We ran PBEsol on monoclinic As1 Ga1 In3 N3 (Cm, No. 8) (at a (11-20) biaxial strain of +1%, indices referred to the ordered structure's axes) and found that its calculated E_gap (HOMO-LUMO) is 0.000 eV.
When a neutral Te vacancy (next to 3 Ga) in InGaSeTe (P3m1) (32-atom cell) is calculated with PBE+D3, the calculated E_gap (HOMO-LUMO) is 0.102 eV and the calculated widest gap in the density of states around EF is 0.221 eV.
We ran LDA on a neutral Ga vacancy (2-fold site) in RuGa3 (P42/mnm) (32-atom cell) and found that its calculated E_gap (HOMO-LUMO) is 0.000 eV.
We ran LAK on substitutional bismuth on the selenium site (Bi_Se) in orthorhombic Pb1 S1 Se1 Sn1 (Pmm2, No. 25) (site fraction 1/8) and found that its calculated E_gap (HOMO-LUMO) is 0.000 eV.
We ran HSE06 on a neutral nitrogen vacancy (V_N) (next to 3 Ge) in rhombohedral ordered Ge1.5Si1.5N4 (R3, No. 146) (28-site supercell) and found that its calculated E_gap (HOMO-LUMO) is 0.000 eV, its total magnetic moment per cell is 0.997 μB and its largest single-site spin moment (m_max) is 0.131 μB.
When a neutral indium vacancy (V_In) in trigonal ordered In0.25Ga0.75N (P3m1, No. 156) (32-site supercell) is calculated with HSEsol, the calculated E_gap (HOMO-LUMO) is 0.722 eV and the largest single-site spin moment (m_max) is 0.532 μB.
When Mn substituting for Si in Ge2Si (F222) (under -1% of biaxial strain in the (110) plane ({100} on the underlying cubic axes), 1 in 10) is calculated with PBEsol, the calculated E_gap (HOMO-LUMO) is 0.000 eV.
We ran PBE on Ge substituting for Ga (next to 4 N) in GaAlNP (P3m1) (1 in 8) and found that its calculated E_gap (HOMO-LUMO) is 0.000 eV.
We ran PBEsol on a neutral fluorine vacancy (V_F) (6-fold site) in tetragonal Bi1 Cs2 F6 Na1 (P4/mmm, No. 123) (30-site supercell) and found that its calculated E_gap (HOMO-LUMO) is 0.000 eV.
When substitutional antimony on the germanium site (Sb_Ge) in trigonal Ge1 S1 Se1 (P3m1, No. 156) (site fraction 1/9) is calculated with PBE, the calculated E_gap (HOMO-LUMO) is 0.000 eV.
When a neutral nitrogen vacancy (V_N) in tetragonal Cu4 H1 N1 (P-42m, No. 111) (+1.2% biaxial strain in the (001) plane, 24-atom supercell) is calculated with PBEsol, the calculated E_gap (HOMO-LUMO) is 0.000 eV.
When substitutional phosphorus on the oxygen site (P_O) in rhombohedral Al1 C2 Li1 O6 (R-3, No. 148) (site fraction 1/24) is calculated with HSE06@PBE, the calculated E_gap (HOMO-LUMO) is 2.481 eV, the total magnetic moment per cell is 1 μB and the largest single-site spin moment (m_max) is 0.318 μB.
We ran r2SCAN on a neutral selenium vacancy (V_Se) (site 5 of 6) in monoclinic Hf3 Se6 Te2 Zr1 (Pm, No. 6) (24-site supercell) (remark: doubtful: the moment doesn't fit the electron count, so bands are partly filled on this k-mesh) and found that its calculated E_gap (HOMO-LUMO) is 0.000 eV.
When a neutral arsenic-on-gallium antisite (As_Ga) in trigonal As1 Ga1 In1 Sb1 (P3m1, No. 156) (36-site supercell) is calculated with HSE06, the calculated E_gap (HOMO-LUMO) is 0.000 eV, the total magnetic moment per cell is 0.014 μB and the largest single-site spin moment (m_max) is 0.001 μB.
When a neutral aluminum vacancy (V_Al) (site 1 of 2) in tetragonal zinc aluminum selenide (ZnAl2Se4) (I-4, No. 82) (35-site supercell) is calculated with PBE0@PBE, the calculated E_gap (HOMO-LUMO) is 1.920 eV, the total magnetic moment per cell is 1 μB and the largest single-site spin moment (m_max) is 0.197 μB.
When As substituting for Te (site 2 of 4) in Cd3HgTe4 (R3m) (25% As) is calculated with optB88-vdW, the calculated E_gap (HOMO-LUMO) is 0.000 eV.
We ran AM05 on a neutral zinc vacancy (V_Zn) (site 3 of 3) in monoclinic ordered ZnS0.6Te0.4 (C2, No. 5) (40-site supercell) and found that its calculated E_gap (HOMO-LUMO) is 0.771 eV.
When substitutional oxygen on the nitrogen site (O_N) (site 6 of 6) in trigonal Al1 In2 N3 (P3m1, No. 156) (site fraction 1/18) is calculated with PBE+D3, the calculated E_gap (HOMO-LUMO) is 0.000 eV.
We ran r2SCAN on substitutional bismuth on the germanium site (Bi_Ge) (4-fold site) in orthorhombic ordered Sn1.5Ge1.5N4 (Imm2, No. 44) (site fraction 1/6) and found that its calculated E_gap (HOMO-LUMO) is 0.000 eV.
We ran HSE06+D3(BJ)-ATM on substitutional arsenic on the selenium site (As_Se) (site 2 of 4) in trigonal ordered GaTe0.5Se0.5 (P3m1, No. 156) (25% As doping) and found that its calculated E_gap (HOMO-LUMO) is 0.000 eV.
We ran PBEsol on a neutral F vacancy (site 6 of 8) in Li4Co3OF8 (Cm) (48-atom cell) and found that its calculated E_gap (HOMO-LUMO) is 0.140 eV.
When rhombohedral ordered GaAs0.75Sb0.25 (R3m, No. 160) is calculated with TPSS, the calculated E_gap (HOMO-LUMO) is 0.000 eV.
We ran LDA on neutral copper in an interstitial position (Cu_i) in orthorhombic As3 In6 P1 Sb2 (Pmm2, No. 25) (24-site supercell) and found that its calculated E_gap (HOMO-LUMO) is 0.000 eV.
We ran HSE06 on a neutral arsenic vacancy (V_As) (site 2 of 5) in trigonal Al3 As5 Ga3 Sb1 (P3m1, No. 156) (36-site supercell) and found that its calculated E_gap (HOMO-LUMO) is 0.017 eV, its total magnetic moment per cell is 0.985 μB and its largest single-site spin moment (m_max) is 0.074 μB.